DFT (PBEsol) gives Fe₃PdTe₈ (C2/m) a theoretical density of 7.977 g/cm³, a mean nearest-neighbour distance of 2.546 Å, a lattice parameter a of 10.95 Å, a cell length b of 7.537 Å, a c lattice constant of 8.504 Å and a lattice angle β of the conventional cell of 129.8 °.
DFT (PBEsol) gives CoPSiO (Pmc2₁) a theoretical density of 3.877 g/cm³, a mean nearest-neighbour distance of 1.929 Å, a lattice parameter a of 3.497 Å, a cell length b of 7.993 Å, a c lattice constant of 4.107 Å and an average Co-site bond length (5 nearest neighbors) of 2.301 Å.
DFT (PBEsol) predicts that Li₂USe₃ (C2/m) has a theoretical density of 6.300 g/cm³, a mean nearest-neighbour distance of 2.760 Å, a lattice parameter a of 6.859 Å, a cell length b of 11.87 Å, a c lattice constant of 6.729 Å and a lattice angle β of the conventional cell of 109.9 °.
DFT (PBEsol) predicts that Ru4NiAl3 (P4/mmm) has a theoretical density of 8.781 g/cm³, a mean nearest-neighbour distance of 2.547 Å, a lattice parameter a of 4.164 Å, a c lattice constant of 5.932 Å and an average Ni-site bond length (8 nearest neighbors) of 2.538 Å.
DFT (PBEsol) predicts that ordered Ti₀.₇₅Hf₀.₂₅Mn (Fmmm) has a theoretical density of 8.350 g/cm³, a mean nearest-neighbour distance of 2.570 Å, a lattice parameter a of 6.001 Å, a cell length b of 8.497 Å, a c lattice constant of 16.91 Å and an average Hf-site bond length (8 nearest neighbors) of 2.606 Å.
Experiment gives ZrS2 (hexagonal, P-3m1) a density of 3.82 g/cm³ (298 K). rev-vdW-DF2 gives ZrS₂ (R3̄m) a theoretical density of 3.788 g/cm³, a mean nearest-neighbour distance of 2.566 Å, a lattice parameter a of 3.656 Å, a c lattice constant of 35.29 Å and an average Zr-site bond length (6 nearest neighbors) of 2.566 Å.
r2SCAN meta-GGA gives Cd₅Pb₂S₆Se (R3m) a theoretical density of 5.219 g/cm³, a mean nearest-neighbour distance of 2.601 Å, a lattice parameter a of 4.202 Å, a c lattice constant of 77.89 Å and an average Pb-site bond length (4 nearest neighbors) of 2.883 Å.
r2SCAN meta-GGA gives Ba₂Os₃O₈ (C2/m) a theoretical density of 8.185 g/cm³, a mean nearest-neighbour distance of 2.085 Å, a lattice parameter a of 11.73 Å, a cell length b of 6.501 Å, a c lattice constant of 5.546 Å and a lattice angle β of the conventional cell of 111.0 °.
r2SCAN meta-GGA gives ordered AlAs₀.₇₅Sb₀.₂₅ (P4̄m2) a theoretical density of 3.861 g/cm³, a mean nearest-neighbour distance of 2.496 Å, a lattice parameter a of 4.105 Å, a c lattice constant of 11.60 Å and an average Al-site bond length (4 nearest neighbors) of 2.514 Å.
Measurements on Mn3P (I-4) find a density of 6.7 g/cm³. DFT (PBEsol) predicts that Mn₃P (P6₃22) (remark: not the ground state) has a theoretical density of 6.402 g/cm³, a mean nearest-neighbour distance of 2.210 Å, a lattice parameter a of 5.223 Å, a c lattice constant of 4.299 Å and an average P-site bond length (6 nearest neighbors) of 2.210 Å.
r2SCAN meta-GGA predicts that HfMoNb (I4mm) has a theoretical density of 11.11 g/cm³, a mean nearest-neighbour distance of 2.780 Å, a lattice parameter a of 3.290 Å, a c lattice constant of 10.14 Å and a shortest Mo–X distance (X any atom) of 2.723 Å.
r2SCAN meta-GGA gives AuPF6 (Fm-3m) a theoretical density of 4.066 g/cm³, a mean nearest-neighbour distance of 1.730 Å, a lattice parameter a of 8.235 Å and an average P-site bond length (6 nearest neighbors) of 1.620 Å.
HSE06 hybrid DFT gives GaAlBSb₃ (Cm) a theoretical density of 5.240 g/cm³, a mean nearest-neighbour distance of 2.413 Å, a lattice parameter a of 13.72 Å, a cell length b of 4.093 Å, a c lattice constant of 5.909 Å and a lattice angle β of the conventional cell of 115.4 °.
HSE06 hybrid DFT gives Ba₄Bi₂S (I4/mmm) a theoretical density of 5.305 g/cm³, a mean nearest-neighbour distance of 3.181 Å, a lattice parameter a of 5.827 Å, a c lattice constant of 18.43 Å and an average S-site bond length (5 nearest neighbors) of 2.985 Å.
r2SCAN meta-GGA predicts that Co₃Ga₂Al (I4/mmm) (I4/mmm configuration, 67% heteroatomic pairs) has a theoretical density of 8.334 g/cm³, a mean nearest-neighbour distance of 2.453 Å, a lattice parameter a of 4.009 Å and a c lattice constant of 17.02 Å.
HSE06 hybrid DFT predicts that H₄SnNCl₃ (R3) has a theoretical density of 2.164 g/cm³, a mean nearest-neighbour distance of 1.604 Å, a lattice parameter a of 7.419 Å, a c lattice constant of 11.74 Å and an average distance from the Cl site to its first coordination shell of 2.245 Å.